Computed values

ωB97M-V without VV10//ωB97X-D3(BJ) run on gaseous MnBr(CO)3, name: bromotricarbonylmanganese (remark: not checked against measurements) finished: orientationally averaged static electronic polarizability = 14.4 Å^3